First-principles data

tetragonal ordered BeGe₀.₅Si₀.₅As₂ in I-4 was studied in r2SCAN meta-GGA, where its shear modulus equals 61 GPa and its elastic modulus equals 146 GPa.
tetragonal carbon dioxide in P4₂/mnm was studied in HSE06 hybrid DFT, where its calculated smallest direct gap equals 8.71 eV.
Within r2SCAN meta-GGA, orthorhombic yttrium copper silicide Y₂Cu₃Si in Pmm2 is found to have a majority-minus-minority spin polarisation of the current of 0.00 %, an ωp,min over all directions of 4.03 eV, an intraband plasma frequency maximised over crystal directions of 5.67 eV, a resistivity–mean free path product of 12.0 10⁻¹⁶ Ω m², a resistivity × electron MFP, best axis of 8.6 10⁻¹⁶ Ω m² and a resistivity times electron mean free path along the axis where the product is largest of 14.9 10⁻¹⁶ Ω m².
Within r²SCAN+U, Ca12Fe8Zr8SnSi3O48 in I-4 is found to have a largest site-resolved magnetic moment of 3.78 μ_B, a magnetization of 0.00 T and an energy gain of the FM state over the most stable alternative spin configuration of -14 meV per magnetic atom.